Simulation summary

| crystal | system | method | remark | result |
|---|---|---|---|---|
| NH2-covered SiO2(101) in the α-cristobalite phase with an areal density of 4.9 NH2/nm² | reaction N-H* + MoOCl4 → N-MoCl4(OH)*, 1.63 nm² periodic slab model | rev-vdW-DF2//r2SCAN+rVV10 | r2SCAN+rVV10 missed its lab check on barriers; other bonds change too; the saddle may be that of another motion; the slab has a lower form; the surface is metastable, as it has a lower form | energy barrier with respect to the adsorbed state 1.40 eV; energy of the transition state with respect to the separated reactants 0.31 eV |
| aminated (001) surface of monoclinic HfO2 with bridging NH2 and OH densities of 3.8 and 3.8 nm⁻², respectively | reaction MoF6 → MoF5* + F*, 1.06 nm² periodic slab model | r2SCAN+rVV10 | this method missed its lab check on barriers; includes a surface proton's move; other bonds change too; the slab has a lower form | energy barrier with respect to the adsorbed state 0.27 eV |
| hydroxylated hexagonal La2O3(0001), with 10.0 OH per nm² | reaction O-H* + HfCp(NMe2)3 → O-Hf(NMe2)3* + CpH (HfCp(NMe2)3 = (cyclopentadienyl)tris(dimethylamido)hafnium), 1.20 nm² cell | rev-vdW-DF2//r2SCAN+rVV10 | r2SCAN+rVV10 missed its lab check on barriers; a lower path may exist; includes a rearrangement of the surface; other bonds change too; the slab has a lower form; the surface has many forms, and lower ones may exist | energy barrier with respect to the adsorbed state 0.62 eV |
| W (110), bare | reaction C5H14NSi* → CH2* + C4H12NSi* at a full inhibitor layer of (dimethylamino)trimethylsilane (bound by SiMe3(NMe2) → SiC5H14N* + ½ H2; 2.0 per nm²), 1.48 nm² periodic slab model | RPBE//r2SCAN+rVV10 | r2SCAN+rVV10 missed its lab check on layers' densities and losses | ΔE‡ 0.28 eV |
| H-terminated Si(110) (one H per top-layer Si atom) | reaction Si-H* + Ge2H6 → Si-GeH3* + GeH4, 1.25 nm² periodic slab model | optB88-vdW//r2SCAN+rVV10 | r2SCAN+rVV10 missed its lab check on barriers; a lower path may exist | energy barrier with respect to the adsorbed state 2.36 eV; energy of the transition state with respect to the separated reactants 2.01 eV |
| pristine NiSi(010) in the Pnma setting, where b is the smallest lattice parameter | reaction RuCp2 → C10H9Ru* + H* (by C-H scission; RuCp2 = bis(cyclopentadienyl)ruthenium), 1.13 nm² periodic slab model | RPBE//r2SCAN+rVV10 | r2SCAN+rVV10 missed its lab check on barriers; a higher saddle may lie on the way; crowded by its periodic images; the adsorbed molecule has a nearly broken bond; the slab has a lower form | energy barrier with respect to the adsorbed state 1.71 eV |
| Pt (111), bare | reaction Ru(EtCp)(NC4H4) → Ru(EtCp)* + NC4H4* (Ru(EtCp)(NC4H4) = (ethylcyclopentadienyl)(pyrrolyl)ruthenium), 1.07 nm² periodic slab model | RPBE//r2SCAN+rVV10 | r2SCAN+rVV10 missed its lab check on barriers; a lower, reacted state exists; its electronic state is in doubt | energy barrier with respect to the adsorbed state 1.13 eV |
| bare cubic TaN(100), distorted | reaction HfCl4 → HfCl3* + Cl* at a full inhibitor layer of pyridine (bound by pyridine → C5H4N* + ½ H2; 5.2 per nm²), 1.54 nm² periodic slab model | r2SCAN+rVV10 | not checked against measurements; from a constrained structure, not a true saddle; its electronic state is in doubt; the ideal slab's distortion is peculiar to this cell; the reference layer relaxed to a lower form; the top may be a constrained point on the way into the layer | energy barrier with respect to the adsorbed state 2.23 eV |
| AlN(0001), with NH2 on three in four of the top Al atoms and NH3 on the rest, carrying the product of Ru(chd)(CO)3 → Ru(chd)(CO)2* + CO | reaction Ru(chd)(CO)2* + H2 → RuH(CO)2(chd·H)*, 1.00 nm² periodic slab model | rev-vdW-DF2//r2SCAN+rVV10 | not checked against measurements; the polar slab has an unscreened field; the surface rearranged as it relaxed | energy barrier with respect to the adsorbed state 0.46 eV; energy of the transition state with respect to the separated reactants 0.12 eV; ΔE, separated reactants → adsorbed products -0.66 eV |
| H-capped germanium (100)-(2×1) surface, one H on each atom of the dimers | reaction aniline → NHPh* + H* (by N-H scission), 1.28 nm² periodic slab model | r2SCAN+rVV10 | this method missed its lab check on barriers | energy barrier with respect to the adsorbed state 1.09 eV; energy of the transition state with respect to the separated reactants 0.70 eV |
| bare Ru(0001) | reaction MoO2(acac)2 → C10H13MoO6* + H* (by C-H scission; MoO2(acac)2 = bis(acetylacetonato)dioxomolybdenum), 1.57 nm² cell | r2SCAN+rVV10 | this method missed its lab check on barriers; a bond of the adsorbed molecule is much longer than in the gas; a structure isn't fully relaxed | energy barrier with respect to the adsorbed state 0.17 eV |
| amorphous Ta2O5 with 4.7 OH/nm² | reaction C2H5O* + H2 → EtOH + H* at a full inhibitor layer of ethanol (bound by EtOH + OH* → C2H5O* + H2O; 4.7 per nm²), 1.27 nm² periodic slab model | ωB97M-V//r2SCAN+rVV10 | r2SCAN+rVV10 missed its lab check on layers' densities and losses; a higher saddle may lie on the way; an unconfirmed saddle; one patch of a glass that a learned potential made; the slab has a lower form | energy barrier with respect to the adsorbed state 1.42 eV; energy of the transition state with respect to the separated reactants 1.31 eV |
| Si0.5Ge0.5(100) carrying OH on the Si and H on the Ge of each dimer, alternately on either side of the row | reaction O-H* + MoOCl4 → O-MoOCl3* + HCl, 1.22 nm² periodic slab model | optB88-vdW//r2SCAN+rVV10 | r2SCAN+rVV10 missed its lab check on barriers; an electron probably moves on adsorption; one random arrangement of the alloy | energy barrier with respect to the adsorbed state 0.73 eV |
| hydroxylated rutile SnO2(110), with 4.7 terminal OH and 4.7 bridging OH per nm² | reaction O-H* + MoO2Cl2 → O-MoOCl2(OH)*, 1.29 nm² cell | HSE06-D3(BJ)//r2SCAN+rVV10 | r2SCAN+rVV10 missed its lab check on barriers; a lower path may exist; other bonds change too; sensitive to the slab's thickness | energy barrier with respect to the adsorbed state 0.50 eV; energy of the transition state with respect to the separated reactants -0.65 eV |
| Mo (110), bare | reaction C6H13S* → C6H13* + S* at a full inhibitor layer of hexanethiol (bound by HexSH → C6H13S* + ½ H2; 5.9 per nm²), 1.54 nm² periodic slab model | optB88-vdW//r2SCAN+rVV10 | r2SCAN+rVV10 missed its lab check on layers' densities and losses | ΔE‡ 0.67 eV |
| amorphous Si3N4 with 4.3×10¹⁴ cm⁻² NH2 and 4.3×10¹⁴ cm⁻² NH | reaction Ru(acac)2(CO)2 → Ru(acac)2(CO)* + CO (Ru(acac)2(CO)2 = bis(acetylacetonato)dicarbonylruthenium), 2.33 nm² periodic slab model | optB88-vdW//r2SCAN+rVV10 | r2SCAN+rVV10 missed its lab check on barriers; its edge-sharing tetrahedra may be unusually reactive; one patch of a glass that a learned potential made; the saddle may be that of another motion; the slab has a lower form | energy barrier with respect to the adsorbed state 1.91 eV; energy of the transition state with respect to the separated reactants 0.70 eV |
| pristine TiN(100) | reaction SiC3H9* + Cl* → SiC2H6Cl* + CH3* at a full inhibitor layer of chlorotrimethylsilane (bound by SiMe3Cl → SiC3H9* + Cl*; 2.2 per nm²), 1.78 nm² periodic slab model | rev-vdW-DF2//r2SCAN+rVV10 | r2SCAN+rVV10 missed its lab check on layers' densities and losses | ΔE‡ 0.98 eV |
| clean β-Mo2N-type tetragonal W2N(001) | reaction Ru(tmm)(CO)3 → Ru(tmm)(CO)2* + CO* (Ru(tmm)(CO)3 = tricarbonyl(trimethylenemethane)ruthenium), 1.46 nm² periodic slab model | r2SCAN+rVV10 | this method missed its lab check on barriers; an unconfirmed saddle; the adsorbed molecule has a nearly broken bond; the saddle may be that of another motion; the slab has a lower form | energy barrier with respect to the adsorbed state 0.74 eV |
| Cu (111), bare | reaction Ru(C6H6)(chd) → C12H13Ru* + H* (by C-H scission; Ru(C6H6)(chd) = (benzene)(1,3-cyclohexadiene)ruthenium), 0.88 nm² periodic slab model | RPBE//r2SCAN+rVV10 | r2SCAN+rVV10 missed its lab check on barriers | energy barrier with respect to the adsorbed state 1.31 eV; energy of the transition state with respect to the separated reactants 1.86 eV |
| native oxide of tungsten, modeled as amorphous WO3 with 4.1 OH per nm² | reaction C6H11O* + H* → C6H12O at a full inhibitor layer of 3-hexyne (bound by hexyne + H* → C6H11*; 2.7 per nm²), 1.46 nm² periodic slab model | rev-vdW-DF2//r2SCAN+rVV10 | r2SCAN+rVV10 missed its lab check on layers' densities and losses; one patch of a glass that a learned potential made | ΔE‡ 1.74 eV; reaction energy to the adsorbed products 0.49 eV; reaction energy after desorption of the gaseous product 1.84 eV; energy required to desorb the gaseous product 1.36 eV |
| amorphous Al2O3 with 7.2 OH/nm² | reaction C8H17S* + H2 → OctSH + H* at a full inhibitor layer of 1-octanethiol (bound by OctSH + OH* → C8H17S* + H2O; 4.5 per nm²), 1.11 nm² periodic slab model | optB88-vdW//r2SCAN+rVV10 | r2SCAN+rVV10 missed its lab check on layers' densities and losses; one patch of a glass that a learned potential made; the slab has a lower form | energy barrier with respect to the adsorbed state 1.53 eV; energy of the transition state with respect to the separated reactants 1.45 eV; ΔE, separated reactants → adsorbed products 0.76 eV; reaction energy from the separated reactants to the separated products 2.07 eV; energy required to desorb the gaseous product 1.31 eV |
| Cu2O(100) with 5.6 bridging OH per nm² (a model of copper's native oxide), carrying the product of O-H* + Ru(EtCp)(dmpd) → O-Ru(EtCp)* + Hdmpd | reaction Ru(EtCp)* + H2 → RuH* + EtCpH, 1.43 nm² periodic slab model | r2SCAN+rVV10 | not checked against measurements; a spin crossing wasn't calculated; the precursor's own reaction is doubtful | energy barrier with respect to the adsorbed state 0.98 eV; energy of the transition state with respect to the separated reactants 0.89 eV; largest barrier from any local minimum along the path 1.08 eV |
| amorphous InGaZnO4 with 6.9 OH/nm² | reaction Mo(PhEt)2 → Mo(PhEt)* + PhEt (Mo(PhEt)2 = bis(ethylbenzene)molybdenum), 1.16 nm² periodic slab model | rev-vdW-DF2//r2SCAN+rVV10 | r2SCAN+rVV10 missed its lab check on barriers; a lower path may exist; an electron probably moves on adsorption; crowded by its periodic images; one patch of a glass that a learned potential made; the slab has a lower form | energy barrier with respect to the adsorbed state 1.52 eV |
| disordered RuO2 layer on Ru(0001), with 3.8 OH per nm² (a model of ruthenium's native oxide) | reaction C4H9S* + H2O → BuSH + OH* at a full inhibitor layer of butanethiol (bound by BuSH + OH* → C4H9S* + H2O; 3.8 per nm²), 1.57 nm² periodic slab model | RPBE//r2SCAN+rVV10 | r2SCAN+rVV10 missed its lab check on layers' densities and losses; a higher saddle may lie on the way; a structure isn't fully relaxed; its electronic state is in doubt; one patch of a glass that a learned potential made | energy barrier with respect to the adsorbed state 1.88 eV; energy of the transition state with respect to the separated reactants 1.98 eV |